First-principles data

α-cristobalite SiO2(101) with 4.9 single silanols per nm², band of the Mo-O stretch of O bonded to Mo (one mode per cell) at the reacting site after the step O-MoOCl3* + H2O → O-MoOCl2(OH)* + HCl (earlier: MoOCl4 binds at O-H and loses Cl as HCl), 1.6 nm² cell
functional: DFT (PBEsol)
remark: such values missed their lab check in r2SCAN+rVV10; the product may have lower forms
harmonic frequency: 1035 cm^-1